Computed values

We ran PBEsol on Mo3W2Al (P4/mmm) and found that its electronic DOS in a window of about ±0.2 eV centered on the Fermi energy is 0.935 states/eV per atom, its Hill shear modulus is 97.59 GPa, its E_VRH is 258.2 GPa, its single-crystal elastic constant C11 is 407.9 GPa, its single-crystal elastic constant C12 is 162.7 GPa and its single-crystal elastic constant C13 is 183.3 GPa.
We ran r2SCAN on HfIrPtAu (Pmmm) and found that its electronic DOS in a window of about ±0.2 eV centered on the Fermi energy is 0.108 states/eV per atom.